Simulation summary

Formula & Symmetry & Case & Method & Remark & Result \\
\hline
tetragonal Ge$_2$SeTe & No. 122 & - & r²SCAN & - & near-Fermi-level density of states (DOS, window half-width ≈ 0.2 eV) 0.416 states/eV per atom \\
tetragonal Ba$_2$LiCu & No. 123 & - & r²SCAN & - & bulk resistivity × MFP, c direction 23.18 10⁻¹⁶ Ω m² \\
TiCo3Ga4 & P4/mmm & on the lattice of MnCo3Ga4 & r²SCAN & doubtful: a control may not isolate what it is meant to, or may not be quite as described; without LO-TO splitting & ω$_{max}$(Γ) 298 cm^-1 \\
trigonal Ga$_2$Al$_4$N$_5$P & No. 156 & +1.5% biaxial strain in the (11-20) plane & PBEsol & without LO-TO splitting & ω$_{max}$(Γ) 761 cm^-1 \\
cubic Co$_7$Cu & No. 225 & - & PBEsol & - & compression modulus 238 GPa \\
rhombohedral Sr$_3$LaY$_3$O$_9$ & No. 146 & - & r²SCAN+D3(BJ)-ATM & doubtful & hole effective mass (harmonic mean over directions) 2.282 m_0 \\
rhombohedral Cs$_2$PbSeSO$_8$ & No. 160 & - & LDA & - & electron effective mass m* 0.70 m_0 \\
tetragonal Pd$_2$AuZn$_3$ & No. 123 & at 2.5 GPa & PBEsol & - & lowest zone-centre optic mode frequency (negative when imaginary) 65.12 cm^-1 \\
tetragonal Sr$_5$Ga & No. 123 & on the lattice of Ca5Ga & r²SCAN & doubtful & intrinsic resistivity at 300 K 111.1 micro-ohm cm \\
triclinic ZnIn$_2$S$_2$Se$_2$ & No. 1 & at 2 GPa & HSE06 & without LO-TO splitting & ω$_{max}$(Γ) 329 cm^-1 \\
rhombohedral Mg$_3$Al$_2$O$_6$ & No. 160 & - & RPA@r²SCAN & - & ΔE$_f$ -3.09 eV/atom \\
NiAs-type NbS & - & - & HSE06 & - & lowest zone-centre optic mode frequency (negative when imaginary) 152.6 cm^-1 \\